KHTa2O6 (space group R3) was studied in PBE, where its computed band-gap energy equals 3.76 eV.